Computed values

| Formula | Symmetry | Theory | Remark | Highest zone-center phonon frequency [cm⁻¹] |
|---|---|---|---|---|
| CsRb2KH4 | P4/mmm | PBEsol | without LO-TO splitting | 631 |
| LuCuSe2 | R-3m | r²SCAN | without LO-TO splitting | 318 |